{"compound": "Fr2ZnF4", "space_group": "I4/mmm, #139", "system": "O on the F site (O(F)) (next to 1 Zn), 1/20 substitution", "method": "r2SCAN+D3(BJ)", "net spin magnetisation per cell [μB]": 1, "maximum site-projected spin moment [μB]": 0.812}
{"compound": "La2H2Cl3I", "space_group": "P3m1, #156", "system": "neutral La self-interstitial (La(i)), 32-atom supercell", "method": "PBEsol+D3(BJ)", "remark": "doubtful: the moment doesn't fit the electron count, so bands are partly filled on this k-mesh", "net spin magnetisation per cell [μB]": 2.791, "maximum site-projected spin moment [μB]": 0.888}